First-principles data

Calculations on gaseous AsH2(SiH3) (name: (silyl)arsine) with binary-encounter-Bethe (BEB) theory on G0W0 levels//ωB97X-D3(BJ) (remark: not checked against measurements) yield a total electron-impact ionization cross section at 70 eV of 9.71 Å², a total electron-impact ionization cross section at 100 eV of 8.90 Å², a total electron-impact ionization cross section at 200 eV of 6.45 Å², a total electron-impact ionization cross section at 500 eV of 3.53 Å² and a total electron-impact ionization cross section at 1000 eV of 2.08 Å².

Calculations on gaseous SeI3 (name: selenium triiodide) with binary-encounter-Bethe (BEB) theory on G0W0 levels//ωB97X-D3(BJ) (remark: not checked against measurements) yield a total electron-impact ionization cross section at 70 eV of 21.2 Å², a total electron-impact ionization cross section at 100 eV of 19.1 Å², a total electron-impact ionization cross section at 200 eV of 13.7 Å², a total electron-impact ionization cross section at 500 eV of 7.40 Å² and a total electron-impact ionization cross section at 1000 eV of 4.34 Å².

With binary-encounter-Bethe (BEB) theory on Hartree-Fock orbitals with an ωB97M-V threshold, we obtain for gaseous S(OEt)2 (name: diethoxosulfur) (remark: not checked against measurements) a total electron-impact ionization cross section at 70 eV of 16.4 Å², a total electron-impact ionization cross section at 100 eV of 16.3 Å², a total electron-impact ionization cross section at 200 eV of 13.2 Å², a total electron-impact ionization cross section at 500 eV of 7.88 Å² and a total electron-impact ionization cross section at 1000 eV of 4.81 Å².

Calculations on gaseous NbF2Cl2 (name: dichlorodifluoroniobium) with binary-encounter-Bethe (BEB) theory on G0W0 levels//ωB97X-D3(BJ) (remark: not checked against measurements) yield a total electron-impact ionization cross section at 70 eV of 13.0 Å², a total electron-impact ionization cross section at 100 eV of 13.0 Å², a total electron-impact ionization cross section at 200 eV of 10.7 Å², a total electron-impact ionization cross section at 500 eV of 6.51 Å² and a total electron-impact ionization cross section at 1000 eV of 4.01 Å².

Calculations on gaseous BH2(CO) (name: carbonyldihydridoboron) with binary-encounter-Bethe (BEB) theory on G0W0 levels//ωB97X-D3(BJ) (remark: not checked against measurements) yield a total electron-impact ionization cross section at 70 eV of 5.61 Å², a total electron-impact ionization cross section at 100 eV of 5.56 Å², a total electron-impact ionization cross section at 200 eV of 4.52 Å², a total electron-impact ionization cross section at 500 eV of 2.72 Å² and a total electron-impact ionization cross section at 1000 eV of 1.66 Å².

With binary-encounter-Bethe (BEB) theory on G0W0 levels//ωB97X-D3(BJ), we obtain for gaseous Hf(GeH3)(NMe2)3 (name: tris(dimethylamido)(germyl)hafnium) (remark: not checked against measurements) a total electron-impact ionization cross section at 70 eV of 36.3 Å², a total electron-impact ionization cross section at 100 eV of 34.8 Å², a total electron-impact ionization cross section at 200 eV of 27.1 Å², a total electron-impact ionization cross section at 500 eV of 15.6 Å² and a total electron-impact ionization cross section at 1000 eV of 9.42 Å².

With binary-encounter-Bethe (BEB) theory on G0W0 levels//ωB97X-D3(BJ), we obtain for gaseous GaH2(NMe2) (name: (dimethylamido)dihydridogallium) (remark: not checked against measurements) a total electron-impact ionization cross section at 70 eV of 12.5 Å², a total electron-impact ionization cross section at 100 eV of 12.2 Å², a total electron-impact ionization cross section at 200 eV of 9.85 Å², a total electron-impact ionization cross section at 500 eV of 6.00 Å² and a total electron-impact ionization cross section at 1000 eV of 3.74 Å².

Calculations on gaseous MoH2Cl3 (name: trichlorodihydridomolybdenum) with binary-encounter-Bethe (BEB) theory on G0W0 levels//ωB97X-D3(BJ) (remark: not checked against measurements) yield a total electron-impact ionization cross section at 70 eV of 16.2 Å², a total electron-impact ionization cross section at 100 eV of 15.6 Å², a total electron-impact ionization cross section at 200 eV of 12.1 Å², a total electron-impact ionization cross section at 500 eV of 6.96 Å² and a total electron-impact ionization cross section at 1000 eV of 4.18 Å².

Calculations on gaseous ScCp2H (name: bis(cyclopentadienyl)hydridoscandium) with binary-encounter-Bethe (BEB) theory on G0W0 levels//ωB97X-D3(BJ) (remark: not checked against measurements) yield a total electron-impact ionization cross section at 70 eV of 28.5 Å², a total electron-impact ionization cross section at 100 eV of 27.5 Å², a total electron-impact ionization cross section at 200 eV of 21.5 Å², a total electron-impact ionization cross section at 500 eV of 12.5 Å² and a total electron-impact ionization cross section at 1000 eV of 7.57 Å².

With binary-encounter-Bethe (BEB) theory on G0W0 levels//ωB97X-D3(BJ), we obtain for gaseous IrCl2(NH2) (name: amidodichloroiridium) (remark: not checked against measurements) a total electron-impact ionization cross section at 70 eV of 16.8 Å², a total electron-impact ionization cross section at 100 eV of 16.2 Å², a total electron-impact ionization cross section at 200 eV of 12.7 Å², a total electron-impact ionization cross section at 500 eV of 7.41 Å² and a total electron-impact ionization cross section at 1000 eV of 4.48 Å².

Calculations on gaseous THF (name: tetrahydrofuran) with binary-encounter-Bethe (BEB) theory on G0W0 levels//ωB97X-D3(BJ) (remark: not checked against measurements) yield a total electron-impact ionization cross section at 70 eV of 12.6 Å², a total electron-impact ionization cross section at 100 eV of 12.4 Å², a total electron-impact ionization cross section at 200 eV of 9.98 Å², a total electron-impact ionization cross section at 500 eV of 5.92 Å² and a total electron-impact ionization cross section at 1000 eV of 3.61 Å².

With binary-encounter-Bethe (BEB) theory on G0W0 levels//ωB97X-D3(BJ), we obtain for gaseous GaMe2(GeH3) (name: (germyl)dimethylgallium) (remark: not checked against measurements) a total electron-impact ionization cross section at 70 eV of 14.9 Å², a total electron-impact ionization cross section at 100 eV of 14.1 Å², a total electron-impact ionization cross section at 200 eV of 11.0 Å², a total electron-impact ionization cross section at 500 eV of 6.49 Å² and a total electron-impact ionization cross section at 1000 eV of 3.99 Å².